First-principles data

* WRb3O3F3 in R3, rhombohedral, hydrogen atom occupying an oxygen lattice site, on 1 of 9 sublattice sites: r²SCAN+rVV10 (remark: doubtful: differences from other cells or methods may come from unequal k-meshes, smearings or other settings) largest single-site spin moment (m_max) 0.393 μB
* Cd4STe3 in Pmm2, orthorhombic, chlorine atom occupying a sulfur lattice site, on 1 of 4 sublattice sites: PBEsol substitution energy 0.44 eV
* La6CuSe5 in C2/m, neutral La vacancy (site 2 of 2), 36-atom cell, from the pure elements: WC (remark: doubtful: it includes the strain energy of another functional's geometry) formation enthalpy 3.03 eV
* Co3Al in Fm-3m, (110) surface, 7.9 Å film: HSE06 (remark: doubtful: the cells may be in different spin or electronic states, so their differences needn't come from the stated change) average DOS within approximately ±0.2 eV of the Fermi level 0.118 states/eV per atom, spin polarisation near the Fermi level 72.42 %, largest single-site spin moment (m_max) 2.243 μB
* Pd in R-3m, (0001) surface, 20.4 Å film: r²SCAN electron work function 5.25 eV [measured: Pd (Fm-3m): work function = 5.12 eV (given as minus the chemical potential of the bulk metal)]
* Ge2SbTe4 in P-1, triclinic, selenium atom occupying a tellurium lattice site (5-fold site), on 1 of 20 sublattice sites: PET-OMat-S (machine-learned potential) substitution energy -0.16 eV
* GaAl7Co6 in Pm, monoclinic: r²SCAN average nearest-neighbor distance around Ga (CN = 11) 2.635 Å, average nearest-neighbor distance around Al (CN = 11) 2.599 Å
* Sr2PdAg in Fm-3m: HSE06 (remark: doubtful: it includes the strain energy of another functional's geometry) enthalpy of formation -0.42 eV/atom
* Ir2PtNiSi4 in Amm2: r²SCAN average DOS within approximately ±0.4 eV of the Fermi level 0.274 states/eV per atom
* ReRb2Br6 in Fm-3m, cubic: r²SCAN (remark: not the ground state) magnetic moment 0.33 Bohr magnetons per atom
* SrO2 in Immm, (100) surface, 10.5 Å film: PBEsol surface energy 0.84 J m⁻²
* In2FeS4 in I-42m, tetragonal: PET-OMat-S (machine-learned potential) Hill shear modulus 17.24 GPa, isotropic Young's modulus in the Voigt–Reuss–Hill (VRH) scheme 43.67 GPa, single-crystal elastic constant C11 46.56 GPa, single-crystal elastic constant C12 25.77 GPa, single-crystal elastic constant C13 24.26 GPa, single-crystal elastic constant C33 39.73 GPa
* ZnCaP(001) slab in C2/m, monoclinic, t_film = 18.8 Å: PBEsol surface energy 0.54 J m⁻²
* NbKO3 in P4mm, tetragonal, cobalt atom occupying a niobium lattice site, Co doping level: 25%: PBEsol+SOC total spin moment per cell 2 μB, largest single-site spin moment (m_max) 1.042 μB, maximum absolute local orbital moment 0.100 μB
* Zr2Cu3AgSi4 in C222: PBEsol (remark: doubtful: it relaxed to a cell whose proportions differ from the given one's by over 8%) atomic volume 14.7 Å^3/atom
* Ca2AgC in Cmcm: PET-MAD-S 1.6 (machine-learned potential) enthalpy of formation 0.22 eV/atom